{"formula": "BeO", "sg": "Pbam", "xc": "r2SCAN", "net magnetization [μ_B/atom]": 0.00}
{"formula": "SbSCl", "sg": "Pna2_1", "xc": "r2SCAN+D4", "computed Kane energy parameter of the lowest vertical band-to-band transition [eV]": 0.00, "computed energy of the absorption threshold above the fundamental gap [eV]": 0.38}
{"formula": "Sn3Te2I2", "sg": "R-3m", "xc": "r2SCAN+rVV10", "density ρ [g/cm^3]": 5.78, "energy relative to the most stable decomposition products [meV per atom]": 10, "energy of cohesion [eV per atom]": 2.99}
{"formula": "Y2Ru2Te", "sg": "R-3m", "xc": "r2SCAN", "current spin polarisation (positive for majority spin) [%]": 0.0, "ħω_p (minimum over directions) [eV]": 1.69, "highest Drude plasma frequency along any direction [eV]": 3.65, "resistivity × mean free path (ρλ) [10⁻¹⁶ Ω m²]": 19.9, "resistivity × electron MFP, best axis [10⁻¹⁶ Ω m²]": 14.4, "product of bulk resistivity and mean free path along the least favourable axis [10⁻¹⁶ Ω m²]": 85.1}
{"formula": "SrCaICl3", "sg": "P21", "xc": "r2SCAN+rVV10", "minimum optical phonon frequency at q = 0 [cm⁻¹]": 33, "wavenumber of the highest vibrational mode at the Brillouin zone center with TO–LO splitting [cm⁻¹]": 281, "average frequency of the IR-active modes [cm⁻¹]": 57}
{"formula": "SrIn6", "sg": "R-3m", "xc": "r2SCAN", "net magnetization [μ_B/atom]": 0.00}
{"formula": "chalcopyrite CaGeN2", "xc": "G0W0 from r2SCAN", "minimum direct G0W0 band gap (r2SCAN starting point) [eV]": 4.33, "direct QP gap minus fundamental QP gap (G_0W_0 from r2SCAN) [eV]": 0.00}
{"formula": "LiLa2O2(PO4)", "sg": "P2/c", "xc": "HSE06", "computed energy band gap [eV]": 6.29}